With r2SCAN+SOC, we obtain for intermetallic Zn2MgAl2 (No. 139) a mean density of states in a window of roughly ±0.2 eV centred on E_F of 0.246 states/eV per atom.

Calculations on SrHSCl (No. 186) with PET-OMat-S (machine-learned potential) yield a V/N of 28.8 Å³/atom.